Calculated properties

1. BL VTe2: r²SCAN+rVV10 interlayer normal stiffness 59.2 GPa/nm, shear stiffness K_s 25.5 GPa/nm, interlayer gap d_gap (nucleus to nucleus) 3.009 Å
2. BL Bi2Se3: r²SCAN+rVV10 interlayer normal stiffness 39.1 GPa/nm, shear stiffness K_s 17.7 GPa/nm, interlayer gap d_gap (nucleus to nucleus) 2.809 Å
3. BL InGaS3: r²SCAN+rVV10 interlayer normal stiffness 44.4 GPa/nm, shear stiffness K_s 11.4 GPa/nm, interlayer gap d_gap (nucleus to nucleus) 2.497 Å
4. BL CaCl2O4: r²SCAN+rVV10 (remark: this method failed a lab check: normal stiffness) interlayer normal stiffness 67.7 GPa/nm
5. BL La2PBr2: r²SCAN+rVV10 (remark: this method failed a lab check: normal stiffness) interlayer normal stiffness 33.4 GPa/nm
6. BL NbOsSe4: r²SCAN+rVV10 interlayer normal stiffness 58.7 GPa/nm, shear stiffness K_s 20.9 GPa/nm, interlayer gap d_gap (nucleus to nucleus) 2.666 Å
7. BL Ca(OH)2: r²SCAN+rVV10 (remark: this method failed a lab check: normal stiffness) interlayer normal stiffness 118.3 GPa/nm
8. bilayer V2CS2: r²SCAN+rVV10 interlayer normal stiffness 78.6 GPa/nm, shear stiffness K_s 24.5 GPa/nm, interlayer gap d_gap (nucleus to nucleus) 3.128 Å
9. BL NbCoTe4: r²SCAN+rVV10 interlayer normal stiffness 55.5 GPa/nm, shear stiffness K_s 20.0 GPa/nm, interlayer gap d_gap (nucleus to nucleus) 2.917 Å
10. BL MoZnTeO6: r²SCAN+rVV10 (remark: this method failed a lab check: normal stiffness) interlayer normal stiffness 111.9 GPa/nm
11. bilayer ZrTe5: r²SCAN+rVV10 interlayer normal stiffness 42.1 GPa/nm, shear stiffness K_s 5.2 GPa/nm, interlayer gap d_gap (nucleus to nucleus) 2.050 Å
12. 2L-As (group 64): r²SCAN+rVV10 (remark: this method failed a lab check: normal stiffness) interlayer normal stiffness 88.7 GPa/nm
13. bilayer AlO(OH): r²SCAN+rVV10 (remark: this method failed a lab check: normal stiffness) interlayer normal stiffness 243.3 GPa/nm
14. BL AlSiTe3: r²SCAN+rVV10 interlayer normal stiffness 40.0 GPa/nm, shear stiffness K_s 10.4 GPa/nm, interlayer gap d_gap (nucleus to nucleus) 3.625 Å
15. BL GaGeS: r²SCAN+rVV10 interlayer normal stiffness 45.2 GPa/nm, shear stiffness K_s 14.5 GPa/nm, interlayer gap d_gap (nucleus to nucleus) 3.133 Å
16. BL LuOBr: r²SCAN+rVV10 (remark: this method failed a lab check: normal stiffness) interlayer normal stiffness 39.7 GPa/nm